At the r2SCAN+D3(BJ) level, W3ZrS8 (P-6m2, No. 187) shows a formation energy of -1.07 eV per atom. According to PBEsol, Sc4SnSe3 (Cmmm, No. 65) has a cell volume per atom of 20.9 A^3/atom. According to BEEF-vdW, CoFe6Ni7 (P4/mmm) has a total magnetic moment per atom of 1.53 μB per atom. According to r²SCAN, Zn2TaN3 (C2/m, No. 12) has a CBM effective mass of 0.65 m_e.